## ZrRh2Cu (P4/mmm, #123)
PBEsol results
bulk modulus K: 207 GPa

## orthorhombic FeSe2, 4 GPa
PET-OMAD-S (machine-learned potential) results
bulk modulus K: 142 GPa
measured: FeSe2 (marcasite type (ferroselite), Pnnm): bulk modulus 121.6 GPa (single crystal, 298 K, second-order Birch-Murnaghan fit to 46 GPa, X-ray diffraction under pressure)

## MgHg5ZnTe7 (R3m, #160)
PBEsol results
bulk modulus K: 42 GPa

## NbNi2Si2 (I4/mmm, #139)
r2SCAN results
bulk modulus K: 209 GPa

## RbTlAu2I4 (I222, #23)
rev-vdW-DF2 results
bulk modulus K: 12 GPa

## TiCo4Au (F-43m, #216)
MACE-MPA-0 (machine-learned potential) results
bulk modulus K: 203 GPa

## In3GaS4 (Cmcm, #63)
PBEsol results
bulk modulus K: 23 GPa

## Ru2PdSi2 (P4/mbm, #127)
SevenNet-0 (machine-learned potential) results
bulk modulus K: 200 GPa